Calculated properties

| compound | symmetry | theory | result |
|---|---|---|---|
| Al3Sr4Ge | No. 25 | r²SCAN | number of 3p electrons per aluminum atom in filled states 2.8; normalized first moment of the occupied Al 3p projected density of states about EF -1.41 eV; number of 4s electrons per germanium atom in filled states 1.5; normalized first moment of the occupied Ge 4s projected density of states about EF -8.07 eV; number of 4p electrons per germanium atom in filled states 3.7; normalized first moment of the occupied Ge 4p projected density of states about EF -1.80 eV |
| GaNi2La5 | No. 140 | r²SCAN | number of 4s electrons per gallium atom in filled states 1.2; normalized first moment of the occupied Ga 4s projected density of states about EF -5.83 eV; number of 4p electrons per gallium atom in filled states 2.2; normalized first moment of the occupied Ga 4p projected density of states about EF -1.19 eV |
| tantalum(IV) selenide | No. 166 | r2SCAN+rVV10 | number of 5d electrons per tantalum atom in filled states 3.9; number of 4p electrons per selenium atom in filled states 4.3; normalized first moment of the occupied Se 4p projected density of states about EF -3.82 eV |
| AuVTi2C | No. 123 | r²SCAN | number of 2p electrons per carbon atom in filled states 3.5; normalized first moment of the occupied C 2p projected density of states about EF -3.78 eV |
| FeNi2ZnC | P4/mmm | r²SCAN | number of 2p electrons per carbon atom in filled states 3.6; normalized first moment of the occupied C 2p projected density of states about EF -5.66 eV |
| YAgO2 | P63/mmc | r²SCAN | number of 4d electrons per silver atom in filled states 9.7; occupied Ag 4d band center relative to the valence band maximum -2.49 eV; number of 4d electrons per yttrium atom in filled states 1.2; occupied Y 4d band center relative to the valence band maximum -2.80 eV; number of 2p electrons per oxygen atom in filled states 5.0; occupied O 2p band center relative to the valence band maximum -2.40 eV |
| Ru3FeTa4 | No. 139 | r²SCAN | number of 5d electrons per tantalum atom in filled states 3.9; normalized first moment of the occupied Ta 5d projected density of states about EF -3.46 eV; number of 3d electrons per iron atom in filled states 6.8; normalized first moment of the occupied Fe 3d projected density of states about EF -2.50 eV; number of 4d electrons per ruthenium atom in filled states 7.3; normalized first moment of the occupied Ru 4d projected density of states about EF -3.77 eV |
| CeLaTl2Se4 | No. 10 | r2SCAN+rVV10 | number of 6s electrons per thallium atom in filled states 1.9; occupied Tl 6s band center relative to the valence band maximum -5.11 eV; number of 6p electrons per thallium atom in filled states 0.9; number of 5d electrons per lanthanum atom in filled states 1.7; number of 4f electrons per lanthanum atom in filled states 0.2; occupied La 4f band center relative to the valence band maximum -2.11 eV |
| C6H15Cl3N3P3 | No. 2 | r2SCAN+rVV10 | number of 2p electrons per nitrogen atom in filled states 4.0; occupied N 2p band center relative to the valence band maximum -5.23 eV; number of 3p electrons per chlorine atom in filled states 5.4; occupied Cl 3p band center relative to the valence band maximum -2.50 eV |
| Ta3TiMg3N8 | No. 166 | r²SCAN | number of 3d electrons per titanium atom in filled states 2.2; normalized first moment of the occupied Ti 3d projected density of states about EF -4.56 eV; number of 5d electrons per tantalum atom in filled states 2.8; normalized first moment of the occupied Ta 5d projected density of states about EF -5.36 eV; number of 2p electrons per nitrogen atom in filled states 4.4; normalized first moment of the occupied N 2p projected density of states about EF -4.50 eV |
| AlGaPt2Mg4 | No. 187 | r²SCAN | number of 3p electrons per aluminum atom in filled states 2.9; normalized first moment of the occupied Al 3p projected density of states about EF -2.97 eV |
| Ru2GeAs | No. 26 | r²SCAN | number of 4d electrons per ruthenium atom in filled states 7.4; normalized first moment of the occupied Ru 4d projected density of states about EF -2.55 eV; number of 4s electrons per germanium atom in filled states 1.3; normalized first moment of the occupied Ge 4s projected density of states about EF -9.16 eV; number of 4p electrons per germanium atom in filled states 2.6; normalized first moment of the occupied Ge 4p projected density of states about EF -3.88 eV |